Crystal & Space group & Theory & Formation energy [eV per atom] \\
\hline
As$_{2}$P$_{12}$Se$_{6}$ & P1 & r2SCAN+D4 & 0.0 \\